First-principles data

gallium monoarsenide, Ga$_{\mathrm{As}}$-Va$_{\mathrm{As}}$ complex, charge +2, spin 1/2, about Cs symmetry, nucleus: As with 4 Ga at 2.43 to 2.46 Å, 4.02 Å from the atom with the most spin, mean of 2 alike by HSE06 hybrid DFT (remark: probably depends on the cell's size; the isotropic part lacks core polarization; in a test radical the isotropic part was over 25% off the all-electron value) -> A$_{iso}$(⁷⁵As) 4.42 MHz, ⁷⁵As anisotropic hyperfine constant b (A∥ = a + 2b) 9.35 MHz
argutite (germanium(IV) oxide), As$_{\mathrm{Ge}}$-F$_{\mathrm{O}}$ complex, charge +1, spin 1/2, about Cs symmetry, nucleus: As with 5 O at 1.78 to 1.94 Å, part of the defect and with the most spin by DD-PBE0 on HSE06 geometries (remark: this charge is never the stable one; the isotropic part lacks core polarization) -> A$_{iso}$(⁷⁵As) 6987 MHz, ⁷⁵As anisotropic hyperfine constant b (A∥ = a + 2b) 60.3 MHz